Calculated properties

MgPtSc (space group Pnma, #62) by r²SCAN → electrons per atom (filled shells, Sc 3d) 1.8, band centre from the Fermi level (filled shells, Sc 3d) -2.33 eV, electrons per atom (filled shells, Pt 5d) 9.2, band centre from the Fermi level (filled shells, Pt 5d) -3.73 eV